Relaxed structures from a DFT study of the reaction SiHCl3* → SiCl3* + H* on Si-terminated tetragonal MoSi2(112) precovered with 5.6 I per nm²

They can include metastable forms and reference structures, such as a clean host or a free molecule. Learned potentials proposed many of the starting structures, and made any amorphous part.

A slab (I7Mo24Si60), relaxed in rev-vdW-DF2 with the first 48 atoms held:
91
Lattice="12.8556 0 0 -3.222 9.6417 0 0 0 27.5" pbc="T T F"
Si 3.178 3.18 6
Si 9.606 3.18 6
Si -0.039 6.394 6
Si 6.389 6.394 6
Si 3.172 9.608 6
Si 9.6 9.608 6
Si 5.609 2.397 6.673
Si 12.036 2.397 6.673
Si 2.392 5.611 6.673
Si 8.82 5.611 6.673
Si -0.825 8.825 6.673
Si 5.603 8.825 6.673
Mo 1.581 1.583 7.321
Mo 8.009 1.583 7.321
Mo 4.793 4.797 7.321
Mo 11.22 4.797 7.321
Mo 1.576 8.011 7.321
Mo 8.004 8.011 7.321
Si 3.982 0.769 7.968
Si 10.41 0.769 7.968
Si 0.765 3.983 7.968
Si 7.193 3.983 7.968
Si 3.977 7.197 7.968
Si 10.404 7.197 7.968
Si 3.196 3.199 8.641
Si 9.624 3.199 8.641
Si -0.02 6.413 8.641
Si 6.407 6.413 8.641
Si 3.191 9.627 8.641
Si 9.619 9.627 8.641
Mo 5.597 2.385 9.289
Mo 12.024 2.385 9.289
Mo 2.38 5.599 9.289
Mo 8.808 5.599 9.289
Mo -0.836 8.813 9.289
Mo 5.591 8.813 9.289
Si 1.57 1.571 9.937
Si 7.997 1.571 9.937
Si 4.781 4.785 9.937
Si 11.209 4.785 9.937
Si 1.564 7.999 9.937
Si 7.992 7.999 9.937
Si 4 0.787 10.609
Si 10.428 0.787 10.609
Si 0.784 4.001 10.609
Si 7.212 4.001 10.609
Si 3.995 7.215 10.609
Si 10.423 7.215 10.609
Mo 3.188 9.626 11.242
Mo 9.612 9.627 11.244
Mo 3.172 3.189 11.285
Mo 9.619 3.187 11.255
Mo -0.013 6.391 11.275
Mo 6.408 6.4 11.262
Si 5.605 8.824 11.831
Si 11.994 2.439 11.852
Si 2.414 5.603 11.855
Si 8.83 5.611 11.878
Si -0.857 8.838 11.893
Si 5.608 2.386 11.992
Si 1.68 1.536 12.647
Si 8.071 1.559 12.555
Si 8.039 8.009 12.608
Si 11.202 4.787 12.722
Si 1.575 8.022 12.676
Si 4.86 4.837 12.798
Mo 10.44 0.767 13.136
Mo 4.005 7.27 13.131
Mo 4.005 0.725 13.18
Mo 0.778 4.042 13.246
Mo 7.285 4.003 13.161
Mo 10.441 7.216 13.159
Si 3.124 3.47 13.809
Si -0.034 6.387 13.827
Si 3.175 9.602 13.816
Si 9.653 3.069 13.875
Si 6.51 6.333 13.876
Si -0.242 1.72 14.065
Si 5.807 8.662 14.29
Si 9.186 5.402 14.484
Si 2.352 5.913 14.451
Si -0.632 8.668 14.491
Si 9.262 9.064 14.466
Si 6.903 2.139 14.736
I 3.98 2.095 15.763
I 0.009 3.405 16.002
I 8.255 8.988 16.819
I 2.727 5.946 16.93
I 7.699 1.375 17.01
I 9.245 5.188 16.981
I -0.606 8.459 17.006
